Simulation summary

[PBEsol+DMFT] scandium titanium oxide Sc2TiO5 [Cmc2_1]: long-time d-shell moment in the paramagnet (maximum over sites) = 0.000 Bohr magnetons, largest instantaneous d-shell magnetic moment = 1.166 Bohr magnetons
[r²SCAN+D3(BJ)-ATM] ordered Cd0.875Zn0.125S0.25Se0.75 [Pm], As_S (next to 3 Cd and 1 Zn), site fraction 1/4 (remark: doubtful): net spin magnetisation per cell = 0.351 Bohr magnetons, largest atomic spin magnetic moment = 0.110 Bohr magnetons
[B1WC] cubic sodium tetraselenophosphate, S_Se, site fraction 1/16: computed widest gap in the density of states around E_F = 2.192 eV, computed energy gap between occupied and unoccupied states = 2.192 eV
[LDA] Cd3ZnSe2Te2 [Pm]: computed widest gap in the density of states around E_F = 0.271 eV, computed energy gap between occupied and unoccupied states = 0.271 eV
[PBEsol] zinc dioxide (ZnO2) [Pa-3], Fe_Zn, Fe doping level: 25%: net spin magnetisation per cell = 0.099 Bohr magnetons, largest atomic spin magnetic moment = 1.597 Bohr magnetons
[PBEsol] MnFe3PtNi3 [P4mm], (110) surface, 3.7 Å film (remark: doubtful): spin polarization near the Fermi level = -49.13 %
[rMS-RPBEl] tungsten phosphide WP4 [C2/c] (remark: doubtful: it includes the strain energy of another functional's geometry): E_form = -0.2 eV per atom
[r²SCAN] intermetallic SrCaAuZn [Amm2], (010) surface, d_slab = 8.6 Å: vacuum work function = 3.0 eV